DFT results

cation-codoped polar orthorhombic ZrO2 containing Sc (12.5% of cation sites) and W (6.25% of cation sites), stress-free, one quasi-random Zr26Sc4W2O64 cell, uniform polarization reversal with the polar and spacer layers swapping roles by DFT (r2SCAN) (remark: the same calculation in r2SCAN+rVV10 missed its lab check; another path to the same state is lower; real films switch at far lower fields) -> homogeneous-switching coercive field from the path's steepest slope, forward 6.3 MV/cm, backward intrinsic coercive field (maximum-slope estimate from the switching path) 8.5 MV/cm
vitreous SnO2, reaction Sn-O + NH3 → Sn-NH2 + H-O of one molecule with one Sn-O bond, at one 2.01 Å bond picked for a low transition state, with the attacked Sn bonded to 6 O, and the leaving O to 3 Sn at angles of 132° and 138° to the bond, before the molecule comes by r2SCAN+rVV10 (remark: a learned potential made the glass) -> partial charge of the attacked tin from Bader analysis 2.56 e, net Bader charge on the departing O -1.26 e
GaN, complex formed by a Mn substitutional on Ga and a Sc substitutional on Ga, charge +1, spin 3/2, about Cs symmetry, nucleus: Ga with 4 N at 1.93 to 1.98 Å, 3.25 Å from the atom with the most spin, mean of 2 alike by PBEsol on HSE06 geometries -> spin-up minus spin-down electron count in the atom's Voronoi cell 0.008 electrons
α-cristobalite SiO2(101) with 2.4 OSiMe3 and 2.4 OH per nm², C atom (in CH2O; bonded to 2 H and O, and to C of the surface) of reacted HCHO (turned into C2H5O (with CH3 from the slab, on Si)), coverage 0.61 per nm² by PBEsol ΔSCF on r2SCAN+rVV10 geometries (remark: its lab check passed, but had no case like this; one of several forms of this termination; other products may be lower) -> BE(C 1s) relative to E_vac of the surface prior to adsorption (single-line experimental calibration) 291.40 eV
amorphous oxide with a metal composition of In:Ga:Zn = 2:3:1, O atom (bonded to 4 Ga; 2.62 Å from the defect) at an O vacancy holding two H (charge +2; as one H on metal and a hydroxyl; the missing O was bonded to 1 In, 2 Ga and 1 Zn; nearest metals Ga at 1.8 Å, Ga at 2.3 Å, In at 2.4 Å, Zn at 2.8 Å and Ga at 3.4 Å) by HSE06 on r2SCAN geometries (remark: such values missed their lab check; a learned potential made the glass; the sign means little, as η is near 1) -> oxygen-17 quadrupolar coupling C_Q -3.63 MHz
gas-phase dissociation Te(tBu)Cl → Te(tBu) + Cl by B2GP-PLYP-D3(BJ)//ωB97X-D3(BJ) (remark: not checked against measurements) -> bond dissociation energy at 0 K 2.67 eV
polar orthorhombic (Pca21) Hf0.5Zr0.5O2 with Pr on 6.25% of the cation sites and compensating vacancies on 1.56% of the O sites, stress-free, one quasi-random Hf15Zr15Pr2O63 cell, uniform polarization reversal through the tetragonal structure by DFT (LDA) (remark: not checked against measurements; the tetragonal structure is distorted) -> ferroelectric switching barrier 49.3 meV per formula unit, E_reversed − E_initial (dopants fixed in place) 32.6 meV per formula unit, ½ΔP on switching, c-axis component 50.1 μC/cm²
adsorbate-free AlN(10-10), ordered monolayer of the thiol C10H5F17S (R-SH → RS* + H*, R = 1H,1H,2H,2H-perfluorodecyl, H* on a surface anion), 3.24 molecules per nm², 1 per cell by BEEF-vdW on rev-vdW-DF2 geometries (remark: not checked against measurements) -> SAM formation energy per molecule vs the unfunctionalized surface and gas-phase precursor (negative if exothermic) -3.76 eV
rhombohedral perovskite AlLaO3, Gd substitutional on Al by hybrid DFT (HSE06) -> shortest Gd–O separation, defect charge +1 2.13 angstrom, Gd displacement from the ideal lattice site, charge state +1 0.08 angstrom, shortest Gd–O separation, defect charge 0 2.14 angstrom, Gd displacement from the ideal lattice site, charge state 0 0.00 angstrom
Ru(0001) slab with H adatoms in threefold fcc sites at full monolayer coverage, C atom (in a molecule with no bond to the surface; bonded to 3 H and C; one of 2 alike) of intact adsorbed Ru(EtCp)2, coverage 0.99 per nm² by r2SCAN ΔSCF on r2SCAN+rVV10 geometries (remark: its lab check passed, but had no case like this) -> C 1s core-level binding energy relative to EF (calibrated against one experimental peak) 284.15 eV
amorphous In-Ga-Zn oxide (In:Ga:Zn = 4:1:1), O atom (bonded to 3 In; 3.14 Å from the defect) at interstitial H (charge -1; as a hydroxyl; nearest metals Zn at 2.3 Å, In at 2.6 Å, In at 2.6 Å, Zn at 2.9 Å and In at 3.0 Å) by DFT (r2SCAN) (remark: not checked against measurements; a learned potential made the glass; it may ionize in a larger cell; metals trap two of the electrons, and in HSE06 such forms are almost never as stable as charge +1; without the cell's charged background, about 0.2 eV higher per unit of positive charge; with the core hole its sign may differ) -> initial-state O 1s core-level shift (CLS) from the mean O binding energy in the defect-free film -0.12 eV, change in the atom's initial-state O 1s binding energy on introducing the defect -0.04 eV
cubic BAs (space group No. 216), C substituting for As at the As core of a 30° Shockley partial, Burgers vector 1/6⟨112⟩, line along ⟨110⟩, glide plane (111), core structure: glide set, with its core atoms paired along the line, one defect per 13.5 Å of line by DFT (r2SCAN) -> dNN(C), bulk, q = -1 1.72 angstrom, Löwdin charge of C in the bulk, charge state -1 -0.32 e